Simulation summary

tetragonal Cu<sub>2</sub>HgSiTe<sub>4</sub> (#82) by r2SCAN+rVV10 → net magnetic moment 0.00 μB/atom
orthorhombic Fe<sub>2</sub>Co<sub>5</sub>Ge (#55) by DFT-r2SCAN → net magnetic moment 1.72 μB/atom
triclinic Na<sub>4</sub>Ni<sub>5</sub>O<sub>10</sub> (#2) by r2SCAN+U (remark: the magnetic order is undecided) → net magnetic moment 0.00 μB/atom
Dy6Ni2Sn (Immm) by r2SCAN+rVV10 (remark: 4f moments left out) → net magnetic moment 0.00 μB/atom
monoclinic Sc<sub>8</sub>C<sub>4</sub>N (#12) by DFT-r2SCAN → net magnetic moment 0.09 μB/atom
Ga6Fe6Ce (No. 71) by DFT-r2SCAN → net magnetic moment 1.05 μB/atom
CaHg3Sn (Pm-3m) by DFT-r2SCAN → net magnetic moment 0.00 μB/atom
orthorhombic BaCrO<sub>4</sub> (#62) by r2SCAN+rVV10 → net magnetic moment 0.00 μB/atom
orthorhombic Ba<sub>2</sub>Pd<sub>3</sub> (#64) by DFT-r2SCAN → net magnetic moment 0.00 μB/atom
Ta4Mo3Rh (Pmmm) by DFT-r2SCAN → net magnetic moment 0.00 μB/atom
tetragonal PaCu<sub>2</sub>Ga<sub>2</sub> (#129) by DFT-r2SCAN → net magnetic moment 0.00 μB/atom
Zr9C4O2 (P-3c1) by DFT-r2SCAN (remark: the magnetic order is undecided) → net magnetic moment 0.06 μB/atom